Compound & Symmetry & Case & Functional & Result & observed \\
\hline
KVMoO$_{6}$ & Cm, No. 8 & - & r2SCAN+rVV10 & V/N 14 Å3/atom & - \\
Cs$_{2}$V$_{2}$HCl$_{5}$ & Amm2, No. 38 & - & r2SCAN+U+rVV10 & net magnetic moment μ 0.0 Bohr magnetons per atom & - \\
Ba$_{2}$YTaO$_{6}$ & I4/m, No. 87 & - & r2SCAN meta-GGA & density ρ 7.05 g cm⁻³; energy relative to competing phases -85 meV atom⁻¹; cohesive energy 6.80 eV/atom & - \\
Bi2NiO6 & P42/mnm & - & r2SCAN+U & formation enthalpy -1.1 eV/atom & - \\
PbSe$_{2}$ & I4/mcm, No. 140 & - & r2SCAN meta-GGA & V/N 27 Å3/atom & - \\
KVO$_{3}$ & Ima2, No. 46 & - & r2SCAN+rVV10 & density ρ 2.91 g cm⁻³; cohesive energy 5.41 eV/atom & KVO3 (orthorhombic, Pbcm): density = 2.848 g/cm³ (calculated from measured cell, X-ray density) \\
PbSe & P4/nmm, No. 129 & - & HSE06 hybrid DFT & theoretical direct band gap 1.07 eV & PbSe (rocksalt, Fm-3m): smallest direct gap = 0.29 eV (300 K) \\
Cs$_{2}$LiCoCl$_{6}$ & R$\bar{3}$m, No. 166 & - & r2SCAN+rVV10 & V/N 25 Å3/atom & - \\
CaTaF$_{7}$ & Imma, No. 74 & - & r2SCAN, on the structure from HSE06, of the electrons alone, at long wavelengths & refractive index n (r2SCAN) 1.305; r2SCAN birefringence 0.017 & - \\
Mn$_{2}$CrO$_{4}$ & Fd$\bar{3}$m, No. 227 & double counting: following, kelvin: 600 & PBEsol+DMFT at 600 K & magnetic-ion contribution to the states at the poorer edge of that gap 67 % & - \\
PbMnCl6 & R-3 & - & r2SCAN+U & theoretical band gap 0.9 eV & - \\
CuGaI4 & I-4 & - & r2SCAN meta-GGA & formation enthalpy -0.5 eV/atom & - \\